First-principles data

Within r2SCAN+rVV10, RbTaNb2O8 (space group Cmc21) is found to have a heat of formation of -2.9 eV/atom.